Calculated properties

In3GaTe4 [Pm] was studied in r2SCAN+rVV10, where its CBM effective mass equals 0.12 m₀. Within DFT (PBEsol), Zn5Se3Te2 [Imm2] is found to have a CBM effective mass of 0.08 m₀. Within DFT (PBEsol), InGa3Al2P2As4 [P1] is found to have a CBM effective mass of 0.08 m₀. Within PBE+D3(BJ), Ga3InSe2S2 [P3m1] is found to have a CBM effective mass of 0.14 m₀. Within AM05, HgK4AsP [R3m] is found to have a CBM effective mass of 0.27 m₀. Within optB88-vdW, a 2D slab of orthorhombic SnSe [Pnma] (1L) (remark: doubtful) is found to have a CBM effective mass of 0.18 m₀. Mo3WS5Se3 [Pm] was studied in r2SCAN+rVV10 (remark: doubtful), where its CBM effective mass equals 0.68 m₀. W3MoO8 [P-6m2] was studied in revPBE, where its CBM effective mass equals 0.65 m₀.